Calculated properties

Calculations on the ligand transfer F* + GeCl4 → Cl* + GeFCl3, which hands Cl to a top Ga atom (originally bonded to 5 F) on GaF3(01-12) at its fivefold site (cell area 2.01 nm²) with transition-state theory on HSE06-D3(BJ)//r2SCAN+rVV10 (remark: r2SCAN+rVV10 missed its lab check on barriers; the products lie above the transition state; this method's largest rise lies between other states) yield a base-10 logarithm of the forward rate per unoccupied site in s⁻¹, from the gas at 1 Torr, 150 °C of 4.5, a base-10 logarithm of the forward rate per unoccupied site in s⁻¹, from the gas at 1 Torr, 250 °C of 3.7, a base-10 logarithm of the forward rate per unoccupied site in s⁻¹, from the gas at 1 Torr, 350 °C of 3.2, a log10 of the unimolecular rate constant in s⁻¹ at 150 °C, adsorbed state to transition state of 8.9, a log10 of the unimolecular rate constant in s⁻¹ at 250 °C, adsorbed state to transition state of 9.5 and a log10 of the unimolecular rate constant in s⁻¹ at 350 °C, adsorbed state to transition state of 9.8.